{"formula": "HfRhSn", "sg": "P-62c", "case": "crystal structure from r2SCAN", "xc": "r2SCAN + Boltzmann transport with a constant mean free path", "remark": "not checked against measurements", "three-axis-averaged transverse orbital Δρ/ρ(0) at Bℓ = 100 T nm (ℓ the mean free path) [%]": 1.1, "three-axis-averaged transverse orbital Δρ/ρ(0) at Bℓ = 1000 T nm (ℓ the mean free path) [%]": 47, "three-axis-averaged longitudinal orbital magnetoresistance at Bλ = 100 T·nm [%]": 0.66, "three-axis-averaged longitudinal orbital magnetoresistance at Bλ = 1000 T·nm [%]": 28}
{"formula": "Nb2SnC MAX phase", "case": "crystal structure from r2SCAN", "xc": "r2SCAN+SOC + Boltzmann transport with a constant mean free path", "remark": "not checked against measurements", "three-axis-averaged transverse orbital Δρ/ρ(0) at Bℓ = 100 T nm (ℓ the mean free path) [%]": 1.5, "three-axis-averaged transverse orbital Δρ/ρ(0) at Bℓ = 1000 T nm (ℓ the mean free path) [%]": 40, "three-axis-averaged longitudinal orbital magnetoresistance at Bλ = 100 T·nm [%]": 0.22, "three-axis-averaged longitudinal orbital magnetoresistance at Bλ = 1000 T·nm [%]": 5.8}
{"formula": "CaPtIn", "sg": "Pnma", "case": "geometry optimized at the r²SCAN level, axis convention b < a < c", "xc": "LAK + Boltzmann transport with a constant mean free path", "remark": "not checked against measurements", "three-axis-averaged transverse orbital Δρ/ρ(0) at Bℓ = 100 T nm (ℓ the mean free path) [%]": 3.1, "three-axis-averaged transverse orbital Δρ/ρ(0) at Bℓ = 1000 T nm (ℓ the mean free path) [%]": 59, "three-axis-averaged longitudinal orbital magnetoresistance at Bλ = 100 T·nm [%]": 1.5, "three-axis-averaged longitudinal orbital magnetoresistance at Bλ = 1000 T·nm [%]": 24}
{"formula": "YAu2", "sg": "I4/mmm", "case": "crystal structure from r2SCAN", "xc": "r2SCAN + Boltzmann transport with a constant mean free path", "remark": "not checked against measurements", "three-axis-averaged transverse orbital Δρ/ρ(0) at Bℓ = 100 T nm (ℓ the mean free path) [%]": 0.48, "three-axis-averaged transverse orbital Δρ/ρ(0) at Bℓ = 1000 T nm (ℓ the mean free path) [%]": 20, "three-axis-averaged longitudinal orbital magnetoresistance at Bλ = 100 T·nm [%]": 0.25, "three-axis-averaged longitudinal orbital magnetoresistance at Bλ = 1000 T·nm [%]": 12}
{"formula": "Sc3P", "sg": "Pnma", "case": "structure optimized with r2SCAN, axes chosen so that b > a > c", "xc": "LAK + Boltzmann transport with a constant mean free path", "remark": "not checked against measurements", "three-axis-averaged transverse orbital Δρ/ρ(0) at Bℓ = 100 T nm (ℓ the mean free path) [%]": 4.3, "three-axis-averaged transverse orbital Δρ/ρ(0) at Bℓ = 1000 T nm (ℓ the mean free path) [%]": 110, "three-axis-averaged longitudinal orbital magnetoresistance at Bλ = 100 T·nm [%]": 1.6, "three-axis-averaged longitudinal orbital magnetoresistance at Bλ = 1000 T·nm [%]": 20}
{"formula": "Re3P4", "sg": "C2/m", "case": "r2SCAN-optimized geometry with lattice parameters b < c < a", "xc": "PBEsol + Boltzmann transport with a constant mean free path", "remark": "not checked against measurements", "three-axis-averaged transverse orbital Δρ/ρ(0) at Bℓ = 100 T nm (ℓ the mean free path) [%]": 1.4, "three-axis-averaged transverse orbital Δρ/ρ(0) at Bℓ = 1000 T nm (ℓ the mean free path) [%]": 34, "three-axis-averaged longitudinal orbital magnetoresistance at Bλ = 100 T·nm [%]": 0.96, "three-axis-averaged longitudinal orbital magnetoresistance at Bλ = 1000 T·nm [%]": 24}
{"formula": "HfCuGe2", "sg": "P4/nmm", "case": "crystal structure from r2SCAN", "xc": "PBEsol + Boltzmann transport with a constant mean free path", "remark": "not checked against measurements", "three-axis-averaged transverse orbital Δρ/ρ(0) at Bℓ = 100 T nm (ℓ the mean free path) [%]": 2.0, "three-axis-averaged transverse orbital Δρ/ρ(0) at Bℓ = 1000 T nm (ℓ the mean free path) [%]": 58, "three-axis-averaged longitudinal orbital magnetoresistance at Bλ = 100 T·nm [%]": 1.3, "three-axis-averaged longitudinal orbital magnetoresistance at Bλ = 1000 T·nm [%]": 28}
{"formula": "rock-salt TiC", "sg": "Fm-3m", "case": "crystal structure from r2SCAN", "xc": "LAK + Boltzmann transport with a constant mean free path", "remark": "not checked against measurements", "three-axis-averaged transverse orbital Δρ/ρ(0) at Bℓ = 100 T nm (ℓ the mean free path) [%]": 1.0, "three-axis-averaged transverse orbital Δρ/ρ(0) at Bℓ = 1000 T nm (ℓ the mean free path) [%]": 50, "three-axis-averaged longitudinal orbital magnetoresistance at Bλ = 100 T·nm [%]": 0.088, "three-axis-averaged longitudinal orbital magnetoresistance at Bλ = 1000 T·nm [%]": 1.7}
{"formula": "δ-Ga", "case": "crystal structure from r2SCAN", "xc": "r2SCAN+SOC + Boltzmann transport with a constant mean free path", "remark": "not checked against measurements", "three-axis-averaged transverse orbital Δρ/ρ(0) at Bℓ = 100 T nm (ℓ the mean free path) [%]": 10, "three-axis-averaged transverse orbital Δρ/ρ(0) at Bℓ = 1000 T nm (ℓ the mean free path) [%]": 140, "three-axis-averaged longitudinal orbital magnetoresistance at Bλ = 100 T·nm [%]": 5.9, "three-axis-averaged longitudinal orbital magnetoresistance at Bλ = 1000 T·nm [%]": 58}
{"formula": "Sr3Al2Ge2", "sg": "Immm", "case": "r2SCAN-optimized geometry with lattice parameters a < b < c", "xc": "r2SCAN + Boltzmann transport with a constant mean free path", "remark": "not checked against measurements", "three-axis-averaged transverse orbital Δρ/ρ(0) at Bℓ = 100 T nm (ℓ the mean free path) [%]": 0.51, "three-axis-averaged transverse orbital Δρ/ρ(0) at Bℓ = 1000 T nm (ℓ the mean free path) [%]": 29, "three-axis-averaged longitudinal orbital magnetoresistance at Bλ = 100 T·nm [%]": 0.19, "three-axis-averaged longitudinal orbital magnetoresistance at Bλ = 1000 T·nm [%]": 8.4}
{"formula": "L21 AgAuZn2", "case": "crystal structure from r2SCAN", "xc": "LAK + Boltzmann transport with a constant mean free path", "remark": "not checked against measurements", "three-axis-averaged transverse orbital Δρ/ρ(0) at Bℓ = 100 T nm (ℓ the mean free path) [%]": 0.50, "three-axis-averaged transverse orbital Δρ/ρ(0) at Bℓ = 1000 T nm (ℓ the mean free path) [%]": 19, "three-axis-averaged longitudinal orbital magnetoresistance at Bλ = 100 T·nm [%]": 0.22, "three-axis-averaged longitudinal orbital magnetoresistance at Bλ = 1000 T·nm [%]": 9.2}
{"formula": "γ2-CoZn13", "case": "r²SCAN geometry, cell setting with c < b < a", "xc": "LAK + Boltzmann transport with a constant mean free path", "remark": "not checked against measurements", "three-axis-averaged transverse orbital Δρ/ρ(0) at Bℓ = 100 T nm (ℓ the mean free path) [%]": 2.5, "three-axis-averaged transverse orbital Δρ/ρ(0) at Bℓ = 1000 T nm (ℓ the mean free path) [%]": 48, "three-axis-averaged longitudinal orbital magnetoresistance at Bλ = 100 T·nm [%]": 1.1, "three-axis-averaged longitudinal orbital magnetoresistance at Bλ = 1000 T·nm [%]": 20}
{"formula": "MgAl2", "sg": "I4_1/amd", "case": "crystal structure from r2SCAN", "xc": "LAK + Boltzmann transport with a constant mean free path", "remark": "not checked against measurements", "three-axis-averaged transverse orbital Δρ/ρ(0) at Bℓ = 100 T nm (ℓ the mean free path) [%]": 7.5, "three-axis-averaged transverse orbital Δρ/ρ(0) at Bℓ = 1000 T nm (ℓ the mean free path) [%]": 110, "three-axis-averaged longitudinal orbital magnetoresistance at Bλ = 100 T·nm [%]": 4.4, "three-axis-averaged longitudinal orbital magnetoresistance at Bλ = 1000 T·nm [%]": 48}
{"formula": "YPdGe", "sg": "Imm2", "case": "after r2SCAN structural relaxation, unit cell with a < c < b", "xc": "HSE06 + Boltzmann transport with a constant mean free path", "remark": "not checked against measurements", "three-axis-averaged transverse orbital Δρ/ρ(0) at Bℓ = 100 T nm (ℓ the mean free path) [%]": 3.5, "three-axis-averaged transverse orbital Δρ/ρ(0) at Bℓ = 1000 T nm (ℓ the mean free path) [%]": 93, "three-axis-averaged longitudinal orbital magnetoresistance at Bλ = 100 T·nm [%]": 1.2, "three-axis-averaged longitudinal orbital magnetoresistance at Bλ = 1000 T·nm [%]": 21}
{"formula": "LaRu3Si2", "sg": "P6/mmm", "case": "crystal structure from r2SCAN", "xc": "r2SCAN + Boltzmann transport with a constant mean free path", "remark": "not checked against measurements", "three-axis-averaged transverse orbital Δρ/ρ(0) at Bℓ = 100 T nm (ℓ the mean free path) [%]": 0.97, "three-axis-averaged transverse orbital Δρ/ρ(0) at Bℓ = 1000 T nm (ℓ the mean free path) [%]": 40, "three-axis-averaged longitudinal orbital magnetoresistance at Bλ = 100 T·nm [%]": 0.20, "three-axis-averaged longitudinal orbital magnetoresistance at Bλ = 1000 T·nm [%]": 8.0}
{"formula": "Nb5GaSn2", "sg": "I4/mcm", "case": "crystal structure from r2SCAN", "xc": "r2SCAN+SOC + Boltzmann transport with a constant mean free path", "remark": "not checked against measurements", "three-axis-averaged transverse orbital Δρ/ρ(0) at Bℓ = 100 T nm (ℓ the mean free path) [%]": 3.5, "three-axis-averaged transverse orbital Δρ/ρ(0) at Bℓ = 1000 T nm (ℓ the mean free path) [%]": 70, "three-axis-averaged longitudinal orbital magnetoresistance at Bλ = 100 T·nm [%]": 1.4, "three-axis-averaged longitudinal orbital magnetoresistance at Bλ = 1000 T·nm [%]": 20}